HSE06 on r2SCAN geometries gives carbon-doped BAs (F-43m) with a dopant concentration of 5.7×10²⁰ atoms/cm³ (1.56% of the boron replaced) (periodic dopants in the neutral charge state, lattice vectors of the r2SCAN-relaxed undoped host, spin-orbit effects omitted) (remark: not checked against measurements) a shift of the valence band edge on doping (aligned at the host's cores) of -0.032 eV, a spectral weight kept by the valence band edge of 99 %, a share of the valence band edge on C of 0.6 %, a shift of the conduction band edge on doping (aligned at the host's cores) of -0.094 eV, a spectral weight kept by the conduction band edge of 91 % and a share of the conduction band edge on C of 5.1 %.
LAK on r2SCAN geometries gives bismuth-doped In$_2$O$_3$ (Ia-3) with [Bi_In] = 1.9×10²¹ cm⁻³ (6.25% of that sublattice) (charge-neutral periodic doping, site bonded to 6 oxygen atoms, cell fixed to the undoped r2SCAN lattice, dopant site symmetry -3, no spin-orbit interaction) (remark: not checked against measurements; another form is close in energy, and other methods may prefer it) a shift of the valence band edge on doping (aligned at the host's cores) of -0.053 eV, a spectral weight kept by the valence band edge of 94 % and a share of the valence band edge on Bi of 0.4 %.
TASK on r2SCAN geometries gives carbon-doped InSb (F-43m) with a dopant concentration of 2.3×10²⁰ atoms/cm³ (1.56% of the indium replaced) (periodic dopant array, charge state q = 0, cell fixed to the undoped r2SCAN+rVV10 lattice, no SOC) (remark: not checked against measurements) a shift of the valence band edge on doping (aligned at the host's cores) of -0.012 eV, a spectral weight kept by the valence band edge of 97 % and a share of the valence band edge on C of 0.2 %.
LAK on r2SCAN+rVV10 geometries gives MoS$_2$ (2H polytype, P63/mmc) containing 7.7×10²⁰ Cl atoms per cm³ on 2.08% of its S lattice sites (bulk layered material, dopants in the neutral charge state, periodically repeated, pristine-host r2SCAN+rVV10 cell, Cs (m) point symmetry at the dopant site, without SOC) (remark: not checked against measurements; another form is close in energy, and other methods may prefer it) a shift of the valence band edge on doping (aligned at the host's cores) of -0.018 eV, a spectral weight kept by the valence band edge of 98 %, a share of the valence band edge on Cl of 0.2 %, a spin splitting of the valence band edge (minority minus majority) of 0.023 eV, a shift of the conduction band edge on doping (aligned at the host's cores) of -0.031 eV and a spectral weight kept by the conduction band edge of 82 %.
LAK on r2SCAN geometries gives ZnO:Nb (P6₃mc) with [Nb] = 5.9×10²⁰ cm⁻³ (1.39% of Zn sites) (periodic array of neutral dopants, undoped r2SCAN lattice, site symmetry m, no SOC) (remark: not checked against measurements; another form is close in energy, and other methods may prefer it) a shift of the valence band edge on doping (aligned at the host's cores) of -0.011 eV, a spectral weight kept by the valence band edge of 91 %, a share of the valence band edge on Nb of 0.0 %, a spin splitting of the valence band edge (minority minus majority) of 0.001 eV, a shift of the conduction band edge on doping (aligned at the host's cores) of -0.016 eV and a spectral weight kept by the conduction band edge of 98 %.
LAK on r2SCAN geometries predicts that InP (space group F-43m) doped with Ca to 1.2×10²¹ cm⁻³ (6.25% substitution of In) (periodic dopant array, charge state q = 0, cell fixed to the undoped r2SCAN+rVV10 lattice, no SOC) (remark: not checked against measurements) has a shift of the valence band edge on doping (aligned at the host's cores) of 0.034 eV, a spectral weight kept by the valence band edge of 94 %, a share of the valence band edge on Ca of 2.8 %, a shift of the conduction band edge on doping (aligned at the host's cores) of 0.175 eV, a spectral weight kept by the conduction band edge of 91 % and a share of the conduction band edge on Ca of 0.2 %.
HSE06 on r2SCAN geometries predicts that Sn-doped rutile GeO$_2$ (P42/mnm) with 4.17% of the Ge sites substituted (1.5×10²¹ cm⁻³) (periodic dopants in the neutral charge state, lattice vectors of the r2SCAN-relaxed undoped host, spin-orbit effects omitted) (remark: not checked against measurements) has a shift of the valence band edge on doping (aligned at the host's cores) of -0.016 eV, a spectral weight kept by the valence band edge of 99 %, a share of the valence band edge on Sn of 0.0 %, a shift of the conduction band edge on doping (aligned at the host's cores) of 0.081 eV, a spectral weight kept by the conduction band edge of 99 % and a share of the conduction band edge on Sn of 2.2 %.